HSE06 run on Ta4Ru2NiPdSn4 (I-4) finished: volume = 19.0 Å³ per atom
rVV10 run on HfSnS3Se (P-1), As substitutional on S (As_S) (site 1 of 3), 1 in 12 (remark: doubtful: the moment doesn't fit the electron count, so bands are partly filled on this k-mesh) finished: net spin moment of the cell = 0.764 μB, largest spin moment on one atom = 0.239 μB
AM05 run on pyrite-type PdN2 (Pa-3), As substituting for Pd, 1 in 16 (remark: doubtful: it includes the strain energy of another functional's geometry) finished: substitution energy = 1.18 eV
vdW-DF2 run on 2H-BaNiO3, (11-20) slab, 8.4 Å film finished: computed smallest direct gap = 0.887 eV
HSE06 run on CdZn4S5 (Cm), neutral H interstitial, 30-atom cell, from the pure elements (remark: doubtful: it includes the strain energy of another functional's geometry) finished: formation energy = 2.62 eV
r2SCAN+D3(BJ) run on CaMg2Ti2O7 (Imm2) finished: computed widest gap near the Fermi level = 2.744 eV, computed gap between filled and empty levels = 2.744 eV
r2SCAN run on Ni5Ge2 (Cccm), neutral Ge vacancy defect (Vac_Ge), 28-atom cell finished: mean outward shift of the defect site's first shell of neighbours = -0.031 Å, largest shift of a host atom = 0.215 Å
PBEsol run on WAl5 (P6322), Ba substitutional on W (Ba_W), 1 in 8 finished: density of states within about 0.4 eV of the Fermi level = 0.331 states/eV per atom
r2SCAN run on WRh2 (Pnma) finished: formation energy = -0.26 eV per atom
r2SCAN run on ordered Y3In0.75Al0.25 (P4/mmm), neutral In vacancy defect (Vac_In) (site 1 of 2), 32-atom cell finished: mean outward shift of the defect site's first shell of neighbours = 0.049 Å, largest shift of a host atom = 0.074 Å
r2SCAN+D3(BJ)-ATM run on Cd3Zn2Te3Se2 (Cm) finished: energy of mixing from Cd3Zn2Se5 and Cd3Zn2Te5 in the Cm structure = 15.11 meV/atom
SOGGA run on TiCoAgAl (P4mm), (110) slab, 12.1 Å film finished: work function = 4.24 eV
PET-OMat-S (machine-learned potential) run on Hf2Fe3Sn (P63/mmc), (10-10) slab, 4.4 Å film finished: surface energy = 2.18 J/m²
HSE06 run on NbWMn4 (F-43m), Zr substitutional on W (Zr_W), 1 in 4 finished: density of states within about 0.4 eV of the Fermi level = 0.518 states/eV per atom, spin polarisation near the Fermi level = 40.75 %, largest spin moment on one atom = 3.916 μB
BEEF-vdW run on WRuCu2Al6 (C2), Ni substitutional on Cu (Ni_Cu) (14-fold site), 1 in 6 finished: density of states within about 0.4 eV of the Fermi level = 0.476 states/eV per atom
rev-vdW-DF2 run on Ti2TaGe6 (C222), (001) slab, 6.7 Å film finished: computed band gap = 0.00 eV